crystal	space group	case	method	remark	result
AgZnGaTe$_{3}$ (silver zinc gallium telluride)	#8	N$_{\mathrm{Te}}$, site 2a at 0.83 0 0.08	HSE06	-	trap level E$_{t}$ − E$_{v}$ (0/−) 0.03 eV; trap depth E$_{c}$ − E$_{t}$ (0/−) 0.94 eV
As$_{2}$Se$_{2}$S	#12	S$_{\mathrm{i}}$	r2SCAN+rVV10 with HSE06 band edges	further charges may be stable	trap level E$_{t}$ − E$_{v}$ (0/2−) 0.97 eV; trap depth E$_{c}$ − E$_{t}$ (0/2−) 0.14 eV
wurtzite-stannite MgCu$_{2}$SiS$_{4}$	-	N$_{\mathrm{S}}$, site 2a at 0 0.7 0.34	HSE06	further charges may be stable	trap level E$_{t}$ − E$_{v}$ (0/−) 0.66 eV; trap depth E$_{c}$ − E$_{t}$ (0/−) 2.40 eV
MgSn$_{2}$O$_{5}$ (magnesium tin oxide)	#63	v$_{\mathrm{Sn}}$	r2SCAN with HSE06 band edges	further charges may be stable	trap level E$_{t}$ − E$_{v}$ (2−/3−) 2.73 eV; trap depth E$_{c}$ − E$_{t}$ (2−/3−) 0.87 eV
Ca$_{5}$Ge$_{3}$O$_{11}$	#2	v$_{\mathrm{Ca}}$, site 2i at 0.0 0.03 0.24	HSE06	-	trap level E$_{t}$ − E$_{v}$ (3+/2+) 0.17 eV; trap depth E$_{c}$ − E$_{t}$ (3+/2+) 5.02 eV; trap level E$_{t}$ − E$_{v}$ (2+/+) 1.43 eV; trap depth E$_{c}$ − E$_{t}$ (2+/+) 3.76 eV; trap level E$_{t}$ − E$_{v}$ (+/2−) 1.50 eV; trap depth E$_{c}$ − E$_{t}$ (+/2−) 3.69 eV
BeGeP$_{2}$	#122	Al$_{\mathrm{Ge}}$	r2SCAN with HSE06 band edges	-	trap level E$_{t}$ − E$_{v}$ (0/−) 0.06 eV; trap depth E$_{c}$ − E$_{t}$ (0/−) 1.56 eV
chalcopyrite GaInP$_{2}$	-	Sn$_{\mathrm{In}}$	HSE06	further charges may be stable	trap level E$_{t}$ − E$_{v}$ (+/0) 1.95 eV; trap depth E$_{c}$ − E$_{t}$ (+/0) 0.01 eV
β-gallia	#12	Si$_{\mathrm{Ga}}$–N$_{\mathrm{O}}$	PBE0	N_O–Si_Ga(+5) is lower with its parts further apart; N_O–Si_Ga(+5) has rearranged away from the named sites; the host may rearrange around N_O–Si_Ga(+5); N_O–Si_Ga(+5) may not be converged	trap level E$_{t}$ − E$_{v}$ (5+/2+) 1.15 eV
devitrite (Ca$_{3}$Na$_{2}$Si$_{6}$O$_{16}$)	-	F$_{\mathrm{O}}$, site 2i at 0.12 0.74 0.86	r2SCAN with HSE06 band edges	-	trap level E$_{t}$ − E$_{v}$ (+/−) 4.23 eV; trap depth E$_{c}$ − E$_{t}$ (+/−) 1.86 eV
HfO2	Pca21	P on O's site, site 4a at 0.13 0.43 0.36	HSE06	further charges may be stable	trap level E$_{t}$ − E$_{v}$ (3+/+) 2.86 eV; trap depth E$_{c}$ − E$_{t}$ (3+/+) 3.22 eV; trap level E$_{t}$ − E$_{v}$ (+/−) 3.33 eV; trap depth E$_{c}$ − E$_{t}$ (+/−) 2.76 eV
CaMgGe (calcium magnesium germanide)	#62	La$_{\mathrm{Ca}}$	r2SCAN with HSE06 band edges	further charges may be stable	trap level E$_{t}$ − E$_{v}$ (+/0) 0.28 eV; trap depth E$_{c}$ − E$_{t}$ (+/0) 0.01 eV
Ca3Zn3Te2O12	Ia-3d	N on O's site	HSE06	-	trap level E$_{t}$ − E$_{v}$ (+/0) 1.24 eV; trap depth E$_{c}$ − E$_{t}$ (+/0) 2.99 eV; trap level E$_{t}$ − E$_{v}$ (0/−) 2.57 eV; trap depth E$_{c}$ − E$_{t}$ (0/−) 1.66 eV
chalcopyrite SnMgP$_{2}$	-	v$_{\mathrm{P}}$	DD-RSH-CAM	-	trap level E$_{t}$ − E$_{v}$ (3+/+) 0.11 eV; trap depth E$_{c}$ − E$_{t}$ (3+/+) 2.14 eV; trap level E$_{t}$ − E$_{v}$ (+/0) 1.02 eV; trap depth E$_{c}$ − E$_{t}$ (+/0) 1.22 eV; trap level E$_{t}$ − E$_{v}$ (0/−) 1.37 eV; trap depth E$_{c}$ − E$_{t}$ (0/−) 0.88 eV
orthorhombic Cu$_{8}$SiSe$_{6}$	-	P$_{\mathrm{Si}}$	r2SCAN with HSE06 band edges	By its imaginary polar vibration the perfect crystal would distort at 0 K, and these numbers are for the undistorted form	trap level E$_{t}$ − E$_{v}$ (+/−) 0.96 eV; trap depth E$_{c}$ − E$_{t}$ (+/−) 0.33 eV
monoclinic lanthanum orthotantalate	#14	Ta$_{\mathrm{i}}$	HSE06	further charges may be stable	trap level E$_{t}$ − E$_{v}$ (5+/3+) 3.90 eV; trap depth E$_{c}$ − E$_{t}$ (5+/3+) 1.13 eV; trap level E$_{t}$ − E$_{v}$ (3+/+) 4.31 eV; trap depth E$_{c}$ − E$_{t}$ (3+/+) 0.72 eV
BaSi$_{7}$N$_{10}$	#7	Al$_{\mathrm{Si}}$, site 2a at 0.11 0.38 0.36	HSE06	further charges may be stable	trap level E$_{t}$ − E$_{v}$ (0/−) 0.93 eV; trap depth E$_{c}$ − E$_{t}$ (0/−) 4.34 eV